At the DFT-HSE06 level, neutral antisite aluminum on the lanthanum sublattice (Al$_{\mathrm{La}}$) in La$_2$Pd$_4$Al$_3$Si (P-4m2) (30-atom cell, μ$_i$ = μ$_i$(pure element)) (remark: doubtful: it includes the strain energy of another functional's geometry) shows a defect formation enthalpy ΔH$_f$ of 3.14 eV.
At the MACE-MPA-0 (machine-learned potential) level, a neutral palladium vacancy (V$_{\mathrm{Pd}}$) in MnPdNi$_4$ (F-43m) (24-atom cell, μ$_i$ = μ$_i$(pure element)) shows a defect formation enthalpy ΔH$_f$ of 2.05 eV.
At the PET-OMat-S (machine-learned potential) level, a neutral Ti vacancy in TiCoAl (I4mm) (27-atom cell, from the pure elements) shows a defect formation enthalpy ΔH$_f$ of 2.34 eV.
At the DFT-r2SCAN level, a neutral nitrogen vacancy (V$_{\mathrm{N}}$) (site 2 of 2) in ScHf$_5$N$_6$ (C2/m) (36-atom cell, μ$_i$ = μ$_i$(pure element)) (remark: doubtful) shows a defect formation enthalpy ΔH$_f$ of 3.69 eV.
According to DFT-HSE06, neutral oxygen at an interstitial site (O$_{\mathrm{i}}$) in Ba$_2$Mg$_3$Zn (R-3m) (24-atom cell, μ$_i$ = μ$_i$(pure element)) (remark: doubtful: it includes the strain energy of another functional's geometry) has a defect formation enthalpy ΔH$_f$ of -4.53 eV.
According to DFT-PBEsol, a neutral titanium vacancy (V$_{\mathrm{Ti}}$) (site 2 of 3) in Ti$_5$MoCo$_4$ (P4/mmm) (40-atom cell, μ$_i$ = μ$_i$(pure element)) has a defect formation enthalpy ΔH$_f$ of 2.77 eV.
According to DFT-r2SCAN, neutral antisite niobium on the titanium sublattice (Nb$_{\mathrm{Ti}}$) in TiNbWN$_3$ (P3m1) (24-atom cell, μ$_i$ = μ$_i$(pure element)) has a defect formation enthalpy ΔH$_f$ of 0.84 eV.
According to DFT-PBEsol, a neutral Se-on-S antisite (site 4 of 5) in CdZn5S5Se (Cm) (36-atom cell, from the pure elements) has a defect formation enthalpy ΔH$_f$ of 0.27 eV.